free-standing (111) slab of polar orthorhombic (Pca21) Hf0.5Zr0.5O2 with 3 cation layers, polar axis c, Hf and Zr in alternate planes, in-plane lattice relaxed, with areas as cut, bare; r²SCAN+rVV10 (remark: not checked against measurements); polar displacement in the film's middle as a share of the bulk's (along the bulk's direction) 69 %; polar displacement of the cations relative to the anions in the film's middle (in-plane magnitude) 0.197 Å; polar displacement of the cations relative to the anions in the film's middle (toward the positive face) 0.065 Å
HfNCl_ad → HfN_ad + Cl_ad on the (100) facet of HfN terminated by both Hf and N; rev-vdW-DF2 (remark: the program warned about an electronic state); Hf-Cl distance in the transition state (breaking bond) 3.82 Å; magnitude of the transition state's imaginary frequency (rigid slab) 22 cm-1; net Bader charge on the adsorbate in the transition state -1.10 e; zero-point correction to the forward barrier -0.01 eV
the reaction cyclo[C(CHC)CCHCHCH]* → cyclo[C(CHC)CCCHCH]* + H* on Al-terminated RuAl(100); rev-vdW-DF2 (remark: not checked against measurements); reaction energy (each species adsorbed separately) 0.33 eV
the gas-phase dissociative electron attachment e⁻ + AlPhCl2 → AlPhCl + Cl⁻; B2GP-PLYP-D3(BJ)//ωB97X-D3(BJ) (remark: not checked against measurements); thermochemical threshold energy at 0 K 1.57 eV
amorphous In-Ga-Zn oxide (In:Ga:Zn = 2:3:1), 17 O atoms (those within 4 Å of the defect) at an O vacancy holding two H (charge 0; as two H on metals; the missing O was bonded to 1 In and 2 Ga; nearest metals Ga at 1.8 Å, In at 2.1 Å, Ga at 2.5 Å, Zn at 3.3 Å and Ga at 3.4 Å); r2SCAN (remark: not checked against measurements; a learned potential made the glass); mean initial-state O 1s binding-energy shift (relative to the same atoms without the defect) -0.01 eV
amorphous In-Zn oxide (In:Zn = 1:1), In atom (with a share of the trapped electrons; neighbours O at 2.08, 2.15, 2.26 and 2.31 Å; nearest metal In at 2.87 Å; 2.76 Å from the defect) at interstitial H (charge -1; as a hydroxyl; nearest metals Zn at 2.5 Å, Zn at 2.6 Å, Zn at 2.7 Å, In at 2.8 Å and Zn at 3.0 Å); LAK on r²SCAN geometries (remark: such values missed their lab check, which had only other elements; a learned potential made the glass; it may ionize in a larger cell; metals trap two of the electrons, and in HSE06 such forms are almost never as stable as charge +1; includes a lasting rearrangement of the glass); quadrupole coupling C_Q of ¹¹⁵In 186 MHz; field-gradient asymmetry η 0.79
SiH2 on 1 ML fcc-site H preadsorbed on Ru(0001), coverage 0.99 per nm², intact; r²SCAN+rVV10 (remark: a bond of the surface opens); deformation energy of the surface 0.95 eV; deformation energy of the adsorbate 0.15 eV; interaction energy of the deformed adsorbate and surface -4.47 eV; nonlocal dispersion term of the adsorption energy -0.24 eV; zero-point energy change on adsorption 0.16 eV; highest harmonic wavenumber of the adsorbate 2159 cm-1
amorphous InGaZnO4 of low density (5.24 g/cm³), In atom (neighbours O at 2.08, 2.16, 2.17 and 2.20 Å; nearest metal In at 2.93 Å; 2.22 Å from the defect) with the most spin in its sphere at an O vacancy (charge +1; the missing O was bonded to 1 In and 2 Zn; nearest metals Zn at 2.0 Å, In at 2.2 Å, Zn at 2.9 Å, Ga at 3.1 Å and Ga at 3.3 Å); LAK on r²SCAN geometries (remark: a learned potential made the glass; it may ionize in a larger cell; this form is never the stable one in HSE06); net s spin on the atom (in its PAW sphere) 0.116 electrons; net p spin on the atom (in its PAW sphere) 0.043 electrons; net d spin on the atom (in its PAW sphere) 0.003 electrons
Σ83 (119)[1-10] symmetric tilt grain boundary in fcc Ir; PBEsol + Landauer transport (remark: the same calculation in r2SCAN missed its lab check); specific resistance 0.567 fΩ m²; mean electron reflection probability 53.7 %; Landauer conductance per area 0.9472 ×10¹⁵ S/m²
diamond cubic Si, interstitial nitrogen atom neighboring substitutional antimony (N_i–Sb_Si), charge +1, spin 1/2, about Cs symmetry, nucleus: Si with 1 N at 1.77 Å and 3 Si at 2.33 to 2.44 Å, 3.04 Å from the atom with the most spin; HSE06 (remark: sensitive to the k-mesh; the isotropic part lacks core polarization); principal ²⁹Si hyperfine value (smallest in size) -49.2 MHz; principal ²⁹Si hyperfine value (middle in size) -50.1 MHz; principal ²⁹Si hyperfine value (largest in size) -55.1 MHz
3C-SiC, interstitial platinum atom (Pt_i); DD-RSH-CAM (remark: a lower state may be missing; this method missed its lab check on levels); zero phonon line (hole capture at charge 0) 1.32 eV; relaxation energy (hole capture at charge 0) 0.32 eV; mean phonon energy (hole capture at charge 0) 72 meV; lower bound on the Huang Rhys factor (hole capture at charge 0) 4.4; classical barrier to nonradiative capture (hole capture at charge 0) 0.79 eV; emission peak if radiative (hole capture at charge 0) 1.01 eV
Si22C22O33H66 supercell representing low-k OSG (SiCOH) with one terminal methyl per Si, reaction Si-O + H2 → Si-H + H-O of one molecule with one Si-O bond, at one 1.64 Å bond picked for a low transition state, with the attacked Si bonded to 2 O and 2 C, and the leaving O to 2 Si at an angle of 137° to the bond; rev-vdW-DF2 on r²SCAN+rVV10 geometries (remark: the same calculation in r2SCAN+rVV10 missed its lab check on reaction energies; the glass is a bond-switching model); reaction energy (from the free gas and the empty glass, negative if favourable) 1.33 eV
intermediate of the gas-phase reaction Al(CH3CH(CH3)O)(CH3)2 + Si(NH2)4 → Al(CH3)2(NH2) + Si(NH2)3(OCH(CH3)2), singlet, with both the old and the new bonds; second reactant: a molecular model of an amino group; surface modeled: silicon nitride; PBE0-D3(BJ)//ωB97X-D3(BJ) (remark: not checked against measurements); enthalpy at 298 K relative to the separated reactants -87.1 kJ/mol
W(110), with half a layer of O in threefold hollows (2×1), etch step HF(g) → F (on 1 W) + H (on 1 O) (HF splitting its H-F bond, starting over W and O), 1.13 nm² cell; r²SCAN+rVV10; Bader charge of the reacting W atom at the transition state 0.40 e; Bader charge of the reacting O atom at the transition state -1.22 e; Bader charge of the reacting F atom at the transition state -0.73 e; Bader charge of the reacting H atom at the transition state 0.69 e
monoclinic (P21/c) ZrO2 with Mn on 3.12% of the cation sites and compensating vacancies on 1.56% of the O sites, stress-free, one quasi-random Zr31MnO63 cell; HSE06 on r²SCAN+rVV10 geometries (remark: not checked against measurements); energy relative to the polar Pca21 phase -59.5 meV per formula unit
gaseous Sr(allyl)⁻, singlet, anion of: (allyl)strontium; ωB97X-D3(BJ); shortest Sr-C distance (center to ligand) 2.785 Å; longest Sr-C distance (center to ligand) 2.796 Å